Simulation summary

We ran one-shot HSE06 on r²SCAN+rVV10 orbitals and geometries on a free-standing (112) film of 6 cation layers cut from anatase (I41/amd) TiO2 (with 2 H2O taken up on each face per 29 Å² cell) (remark: not checked against measurements; these methods wrongly put other TiO2 phases below rutile) and found that its energy relative to the bulk rutile (P42/mnm) phase and free H2O at 0 K is -154.9 meV per cation and its energy of the crystal that it was cut from relative to the bulk rutile (P42/mnm) phase is -90.5 meV per cation.